1. tetragonal (P42/nmc) ZrO2 with Al on 12.5% of the cation sites and W on 6.25% of the cation sites, stress-free, one quasi-random Zr26Al4W2O64 cell: r2SCAN+rVV10 (remark: not checked against measurements; the tetragonal cell is distorted, and is tetragonal only on average) Hill bulk modulus 185 GPa, Hill shear modulus 65 GPa
2. amorphous In-Zn oxide (In:Zn = 1:2), H atom (neighbours Zn at 1.74 Å (which has 4 O), Zn at 1.79 Å (4 O), In at 2.30 Å (6 O); nearest O at 2.24 and 2.36 Å) with the most spin in its sphere at interstitial H (charge 0; as H on metal; nearest metals Zn at 1.7 Å, Zn at 1.8 Å, In at 2.3 Å, In at 2.7 Å and Zn at 3.5 Å): LAK on r2SCAN geometries (remark: a learned potential made the glass; this form is never the stable one in HSE06) net s spin on the atom (in its PAW sphere) 0.197 electrons